First-principles data

compound	symmetry	method	result
monoclinic SrAu9Al3	No. 12	r²SCAN	electrons per atom (filled shells, Au 5d) 9.7; band centre from the Fermi level (filled shells, Au 5d) -4.89 eV; electrons per atom (filled shells, Al 3p) 2.6; band centre from the Fermi level (filled shells, Al 3p) -4.30 eV
tetragonal Lu2PoO2	No. 139	r²SCAN	electrons per atom (filled shells, O 2p) 4.9; band centre from the valence band top (filled shells, O 2p) -5.11 eV
tetragonal ordered Cd0.5Zn0.5Te	No. 115	r²SCAN+rVV10	electrons per atom (filled shells, Te 5p) 5.1; band centre from the valence band top (filled shells, Te 5p) -2.26 eV
antiperovskite Ca3SnO	No. 221	r²SCAN	electrons per atom (filled shells, Sn 5s) 1.7; band centre from the valence band top (filled shells, Sn 5s) -7.19 eV; electrons per atom (filled shells, Sn 5p) 4.5; band centre from the valence band top (filled shells, Sn 5p) -1.69 eV; electrons per atom (filled shells, O 2p) 5.4; band centre from the valence band top (filled shells, O 2p) -4.95 eV
triclinic C14H18O10S2	No. 2	r²SCAN+rVV10	electrons per atom (filled shells, S 3p) 2.7; band centre from the valence band top (filled shells, S 3p) -3.96 eV
trigonal Mg2In2S5	No. 164	r²SCAN+rVV10	electrons per atom (filled shells, In 5s) 0.9; band centre from the valence band top (filled shells, In 5s) -6.62 eV; electrons per atom (filled shells, In 5p) 1.5; electrons per atom (filled shells, S 3p) 5.0; band centre from the valence band top (filled shells, S 3p) -2.19 eV
monoclinic K2ThRe2N6	No. 12	r²SCAN	electrons per atom (filled shells, Re 5d) 4.5; band centre from the valence band top (filled shells, Re 5d) -3.70 eV; electrons per atom (filled shells, N 2p) 4.0; band centre from the valence band top (filled shells, N 2p) -2.21 eV
orthorhombic Ba2MoO4	No. 71	r²SCAN+U	electrons per atom (filled shells, Ba 5p) 5.9; band centre from the Fermi level (filled shells, Ba 5p) -12.46 eV; electrons per atom (filled shells, Mo 4d) 3.8; band centre from the Fermi level (filled shells, Mo 4d) -4.01 eV; electrons per atom (filled shells, O 2p) 5.1; band centre from the Fermi level (filled shells, O 2p) -3.63 eV
tetragonal NdNi2As2	No. 139	r²SCAN	electrons per atom (filled shells, Nd 5d) 2.4; band centre from the Fermi level (filled shells, Nd 5d) -3.09 eV; electrons per atom (filled shells, Ni 3d) 8.9; band centre from the Fermi level (filled shells, Ni 3d) -2.13 eV; electrons per atom (filled shells, As 4s) 1.6; band centre from the Fermi level (filled shells, As 4s) -12.30 eV
Sr2Mg12Au7	P-6	r²SCAN	electrons per atom (filled shells, Au 5d) 9.8; band centre from the Fermi level (filled shells, Au 5d) -5.08 eV
LaRu2Si2	I4/mmm	r²SCAN	electrons per atom (filled shells, La 5d) 2.1; band centre from the Fermi level (filled shells, La 5d) -2.81 eV; electrons per atom (filled shells, La 4f) 0.2; band centre from the Fermi level (filled shells, La 4f) -2.01 eV; electrons per atom (filled shells, Ru 4d) 7.5; band centre from the Fermi level (filled shells, Ru 4d) -2.49 eV
monoclinic Y3GaS	No. 11	r²SCAN+rVV10	electrons per atom (filled shells, S 3p) 4.6; band centre from the Fermi level (filled shells, S 3p) -5.17 eV
cubic WRu3	No. 221	r²SCAN	electrons per atom (filled shells, W 5d) 4.7; band centre from the Fermi level (filled shells, W 5d) -3.21 eV; electrons per atom (filled shells, Ru 4d) 7.2; band centre from the Fermi level (filled shells, Ru 4d) -2.92 eV
monoclinic ScVO2(SeO3)2	No. 14	r²SCAN	electrons per atom (filled shells, O 2p) 4.8; band centre from the valence band top (filled shells, O 2p) -2.57 eV
orthorhombic Sr4Cu3Mn2O4Se4	No. 21	r²SCAN	electrons per atom (filled shells, Cu 3d) 9.8; band centre from the Fermi level (filled shells, Cu 3d) -2.09 eV; electrons per atom (filled shells, Mn 3d) 5.1; band centre from the Fermi level (filled shells, Mn 3d) -3.60 eV; electrons per atom (filled shells, O 2p) 5.3; band centre from the Fermi level (filled shells, O 2p) -4.22 eV
hexagonal Ce2Ni12P7	No. 174	r²SCAN	electrons per atom (filled shells, Ce 5d) 2.8; band centre from the Fermi level (filled shells, Ce 5d) -3.64 eV; electrons per atom (filled shells, Ce 4f) 1.1; band centre from the Fermi level (filled shells, Ce 4f) -0.85 eV; electrons per atom (filled shells, Ni 3d) 8.8; band centre from the Fermi level (filled shells, Ni 3d) -2.39 eV
Y10Au3As8O10	I4	r²SCAN	electrons per atom (filled shells, As 4p) 3.6; band centre from the Fermi level (filled shells, As 4p) -3.48 eV; electrons per atom (filled shells, O 2p) 4.9; band centre from the Fermi level (filled shells, O 2p) -5.09 eV
K3Sr2RhO6	C2/m	r²SCAN	electrons per atom (filled shells, K 3p) 5.9; band centre from the valence band top (filled shells, K 3p) -13.50 eV; electrons per atom (filled shells, Rh 4d) 6.7; band centre from the valence band top (filled shells, Rh 4d) -4.01 eV; electrons per atom (filled shells, O 2p) 5.1; band centre from the valence band top (filled shells, O 2p) -2.26 eV
cubic Cs2AgYF6	No. 225	r²SCAN	electrons per atom (filled shells, Cs 5p) 5.9; band centre from the valence band top (filled shells, Cs 5p) -7.08 eV; electrons per atom (filled shells, Ag 4d) 10; band centre from the valence band top (filled shells, Ag 4d) -0.66 eV; electrons per atom (filled shells, Y 4d) 1.0; band centre from the valence band top (filled shells, Y 4d) -4.18 eV
monoclinic TlBaPS4	No. 11	r²SCAN+rVV10	electrons per atom (filled shells, Tl 6s) 1.9; band centre from the valence band top (filled shells, Tl 6s) -3.66 eV; electrons per atom (filled shells, Tl 6p) 0.9; electrons per atom (filled shells, Ba 5p) 6.0; band centre from the valence band top (filled shells, Ba 5p) -11.83 eV; electrons per atom (filled shells, P 3p) 2.8
hexagonal SmCuSn	No. 194	r²SCAN	electrons per atom (filled shells, Sn 5p) 3.3; band centre from the Fermi level (filled shells, Sn 5p) -2.37 eV
RbBa2Ni2F11	I4/mmm	r²SCAN+U	electrons per atom (filled shells, Rb 4p) 6.0; band centre from the valence band top (filled shells, Rb 4p) -7.61 eV; electrons per atom (filled shells, Ba 5p) 6.0; band centre from the valence band top (filled shells, Ba 5p) -9.60 eV; electrons per atom (filled shells, Ni 3d) 7.9; band centre from the valence band top (filled shells, Ni 3d) -3.06 eV
Pd6Sb2As	P-62m	r²SCAN	electrons per atom (filled shells, Pd 4d) 9.3; band centre from the Fermi level (filled shells, Pd 4d) -3.39 eV; electrons per atom (filled shells, Sb 5s) 1.6; band centre from the Fermi level (filled shells, Sb 5s) -10.36 eV; electrons per atom (filled shells, Sb 5p) 3.3; band centre from the Fermi level (filled shells, Sb 5p) -4.73 eV
Fr2NaMo3F12	R-3m	r²SCAN+U	electrons per atom (filled shells, Mo 4d) 3.8; band centre from the valence band top (filled shells, Mo 4d) -2.88 eV; electrons per atom (filled shells, F 2p) 5.7; band centre from the valence band top (filled shells, F 2p) -4.59 eV